Within transition-state theory on RPBE//r2SCAN+rVV10, the reaction NH3(g) → NH2* + H* (dissociative adsorption) at two bonded surface atoms (bare Si and bare Si) on otherwise hydrogen-terminated Si(110) surface (1.25 nm² cell) (remark: r2SCAN+rVV10 missed its lab check on barriers) is found to have a decadic logarithm of the rate per available site in 1/s, from the gas phase over the barrier, at 1 Torr and 400 °C of 2.0, a decadic logarithm of the rate per available site in 1/s, from the gas phase over the barrier, at 1 Torr and 600 °C of 2.0, a decadic logarithm of the rate per available site in 1/s, from the gas phase over the barrier, at 1 Torr and 800 °C of 2.1, a decadic logarithm of the rate per available site in 1/s, from the gas phase over the barrier, at 1 Torr and 1000 °C of 2.2, a log₁₀ of the first-order rate constant for reaction from the adsorbed state, in s⁻¹, at 400 °C of 6.7 and a log₁₀ of the first-order rate constant for reaction from the adsorbed state, in s⁻¹, at 600 °C of 8.1.
The etch step (*O)3Si(OCH3) + H2O(g) → (*O)2Si(OCH3)(OH) + *OH (H2O breaking the Si-O back bond) on α-cristobalite SiO2(101) with 4.9 single silanols per nm² (1.63 nm² cell) was studied in transition-state theory on HSE06-D3(BJ)//r2SCAN+rVV10 with a ωB97M-V cluster correction (remark: r2SCAN+rVV10 missed its lab check on barriers), where its log base 10 of the number of barrier crossings per second per open site from the gas at 25 °C and 1 Torr equals -18.8, its log base 10 of the number of barrier crossings per second per open site from the gas at 250 °C and 1 Torr equals -10.0, its log base 10 of the number of barrier crossings per second per open site from the gas at 600 °C and 1 Torr equals -5.2, its base-10 logarithm of the first-order rate constant in s⁻¹ for reaction of the adsorbed reactant at 25 °C equals -18.1, its base-10 logarithm of the first-order rate constant in s⁻¹ for reaction of the adsorbed reactant at 250 °C equals -5.1 and its base-10 logarithm of the first-order rate constant in s⁻¹ for reaction of the adsorbed reactant at 600 °C equals 1.9.
The reaction Si2H6(g) → Si2H5* + H* (dissociative adsorption) at the two atoms of one dimer (bare Ge and bare Ge) on hydrogen-passivated (2×1) reconstruction of the silicon (001) surface, outside the reaction site (2.36 nm² cell) was studied in transition-state theory on HSE06-D3(BJ)//r2SCAN+rVV10 (remark: r2SCAN+rVV10 missed its lab check on barriers), where its decadic logarithm of the rate per available site in 1/s, from the gas phase over the barrier, at 1 Torr and 400 °C equals 2.4, its decadic logarithm of the rate per available site in 1/s, from the gas phase over the barrier, at 1 Torr and 600 °C equals 2.3, its decadic logarithm of the rate per available site in 1/s, from the gas phase over the barrier, at 1 Torr and 800 °C equals 2.3, its decadic logarithm of the rate per available site in 1/s, from the gas phase over the barrier, at 1 Torr and 1000 °C equals 2.3, its log₁₀ of the first-order rate constant for reaction from the adsorbed state, in s⁻¹, at 400 °C equals 8.9 and its log₁₀ of the first-order rate constant for reaction from the adsorbed state, in s⁻¹, at 600 °C equals 9.6.